SrSi(BO₃)₂ (space group R-3)
functional: r2SCAN
in-plane electron effective mass m*ab: 1.5 m₀
effective mass of electrons along the crystallographic c axis: 3.3 m₀